crystal; symmetry; system; functional; remark; result
Rb2BeGeSe4; Fddd; -; r2SCAN+rVV10; -; "mean Bader basin volume (Rb) 29.8 Å³; mean Bader basin volume (Be) 2.4 Å³; mean Bader basin volume (Ge) 15.0 Å³; mean Bader basin volume (Se) 40.0 Å³"
matlockite-type strontium fluoroiodide; -; -; r2SCAN + spin-orbit coupling; -; "valence spin splitting 0.00 meV; valence spin splitting coefficient α 0.00 eV Å; conduction spin splitting 0.00 meV; conduction spin splitting coefficient α 0.00 eV Å"
Zr4TiNi intermetallic; P4/mcc; -; r²SCAN; -; "states at the Fermi level per eV per atom of its element (Zr 4d) 1.39; states at the Fermi level per eV per atom of its element (Ti 3d) 1.17; states at the Fermi level per eV per atom of its element (Ni 3d) 0.69"
ZrTaNb intermetallic; I4mm; -; r²SCAN; -; "width of hyperbolic range 0.00 eV; mean interband ε2 from 800 to 2500 nm 53"
RbCeS2 (rubidium cerium sulfide); R-3m; -; HSE06; -; calculated least direct gap 2.98 eV
Sn5AsTe4; I4; -; r2SCAN+rVV10; -; "wavelength (dip in reflectance) 500 nm; reflectance (dip in reflectance) 66 %"
Zr6AlSn intermetallic; P-6m2; -; r²SCAN; -; bulk modulus 104 GPa
osmium tetrachloride (OsCl4); Cmmm; -; r2SCAN+rVV10; -; "hole mass (along c) 0.66 m_e; hole mass (along a) 6.8 m_e"
La4Ag2GaAl; R-3m; -; r²SCAN; -; "interband ε2 (0.5 eV) 39; interband ε2 (0.75 eV) 65; interband ε2 (1 eV) 39; interband ε2 (1.25 eV) 27; interband ε2 (1.5 eV) 25; interband ε2 (2 eV) 19"
Li3AmS3 (lithium americium sulfide); R-3; -; r²SCAN; -; "magnetisation 0.50 T; spin polarisation at Fermi level 100 %"
Mg2Co3Sn intermetallic; R-3m; -; r²SCAN; -; mean interband ε2 from 800 to 2500 nm 37
ZnCu2GeSe2S2; Pmn21; -; r²SCAN; -; "shear modulus 33.5 GPa; Young's modulus 87.3 GPa; Poisson ratio 0.30; density 5.03 g/cm³; hydrostatic bulk modulus 73.6 GPa; universal anisotropy index 0.29"
Fe2Ca2As2N; C2/m; -; r²SCAN; -; "energy above hull 0.0 meV/atom; cohesive energy 4.32 eV/atom; density 4.75 g/cm³"
K6PtAs2; R-3m; -; r2SCAN+rVV10; -; volume 31 Å³ per atom
Gd3Fe4CmO12; Pm; 155Gd Mössbauer resonance; r²SCAN; -; mean isomer shift against a source in SmPd3 0.55 mm/s
Y3AlTiS7 (yttrium aluminum titanium sulfide); P63; -; r²SCAN; -; "field gradient Vzz (Y) -6.18 ×10²¹ V/m²; field gradient's asymmetry (Y) 0.19; field gradient Vzz (Al) -0.16 ×10²¹ V/m²; field gradient's asymmetry (Al) 0.34; quadrupole coupling size (Al) 0.567 MHz; highest NQR line (Al) 0.166 MHz"
C8H16Au2N8Pt; P-1; -; r2SCAN+rVV10; -; "bulk over shear modulus 2.22; longitudinal sound speed 2.74 km/s; transverse sound speed 1.46 km/s; mean sound speed 1.63 km/s; Debye temperature 222 K; minimum lattice thermal conductivity 0.66 W/(m K)"
ZnTiSnP3O12; R3c; -; r2SCAN+U; -; "mean Bader basin volume (Zn) 10.4 Å³; mean Bader basin volume (Ti) 8.1 Å³; mean Bader basin volume (Sn) 9.5 Å³; mean Bader basin volume (P) 2.8 Å³; mean Bader basin volume (O) 15.5 Å³"
Ti3NbMn4 intermetallic; Pmmm; -; r²SCAN; -; bulk modulus 125 GPa
Ba8MgAu4; C2/m; -; r²SCAN; -; bulk modulus 17 GPa
RbLiSnSe3 (rubidium lithium tin selenide); P21/m; -; r2SCAN+rVV10; -; "electron mass (along b) 0.22 m_e; electron mass (at 3° from [101]) 0.30 m_e; electron mass (along [10−1]) 0.38 m_e"
RbNiVO4 (rubidium nickel vanadium oxide); R-3; -; r2SCAN+U; -; hole mass (in the ab plane) 2.2 m_e
YAu5 intermetallic; P-62m; -; r²SCAN; -; resistivity times mean free path along worst axis 15.0 ×10⁻¹⁶ Ω m²
Rb2PaPu2S6; C2/m; -; r2SCAN+rVV10; -; "mean Bader charge (Rb) 0.82 e; mean Bader charge (Pa) 2.24 e; mean Bader charge (Pu) 1.82 e; mean Bader charge (S) -1.26 e"
MoO3; Pnma; -; r²SCAN; -; "electron density of states mass 1.8 m_e; effective density of conduction states at 300 K 5.9e+19 per cm³; distance to the next conduction band 0.00 eV; hole mass 2.6 m_e; hole density of states mass 3.9 m_e; effective density of valence states at 300 K 1.9e+20 per cm³"
TaTeSe; P21/m; -; r2SCAN+rVV10; -; "electrons per atom (filled shells, Se 4p) 4.3; band centre from the Fermi level (filled shells, Se 4p) -4.04 eV"
Nb4Ni2C; Fd-3m; -; r²SCAN; -; volume 14 Å³ per atom
La8In2Bi intermetallic; C2/m; -; r²SCAN; metallic, and in good metals electrons carry most of the heat; "bulk over shear modulus 1.95; longitudinal sound speed 2.98 km/s; transverse sound speed 1.64 km/s; mean sound speed 1.83 km/s; Debye temperature 169 K; minimum lattice thermal conductivity 0.34 W/(m K)"
Cu2MgO4 (copper magnesium oxide); Fd-3m; -; r²SCAN; -; "energy above hull 24 meV/atom; cohesive energy 4.25 eV/atom; density 5.01 g/cm³"
La3C2Br3; C2221; -; r2SCAN+rVV10; -; "nearest neighbours (C–C) 1.39 Å; nearest neighbours (La–C) 2.33 Å; nearest neighbours (La–Br) 3.06 Å"
KTiS2 (potassium titanium sulfide); R3m; -; HSE06; -; calculated band gap 1.7 eV
La6Bi3Sb2Se; C2/m; -; r2SCAN+rVV10; -; bulk modulus 58 GPa